DFT results

[DFT (r2SCAN)] InP [F4̄3m], ordered alloy with C substituting for 1 of 8 P atoms, In₈P₇C (F4̄3m), uncharged cell, pure shear stress on (111) along [112̄], other stresses zero: bond distance r_In–P (bond with the largest elongation, shear strain 36.8%) = 2.810 Å, bond distance r_In–P (bond with the largest elongation, shear strain 38.5%) = 2.847 Å